low-density a-InGaZnO4 (ρ = 4.75 g/cm³), O atom (of a hydroxyl; neighbours Ga at 1.87 Å (which has 4 O), In at 2.21 Å (6 O); H at 0.964 Å; 0.96 Å from the defect) at interstitial H (charge +1; as a hydroxyl; nearest metals Ga at 2.4 Å, In at 2.7 Å, Ga at 3.3 Å, Zn at 3.5 Å and Ga at 3.7 Å), spectral broadening 1 eV, measured ZnO peak used as the energy calibration standard
functional: LAK with a full core hole on r2SCAN geometries
remark: not checked against measurements; a learned potential made the glass
O K-edge XANES peak height (absolute cross section, peak 1 of 2): 1.53 Mb
O K-edge XAS intensity at the top of peak 2 of 2 (as a cross section): 0.79 Mb